DFT results

crystal  space group  case  method  lowest optical phonon at the zone centre (negative if imaginary) [cm⁻¹]
Ti3Ga  P63/mmc  on the lattice of Ti3Sn  HSE06  95.10
rhombohedral InGa6P5As2  #160  -  PBEsol  33.66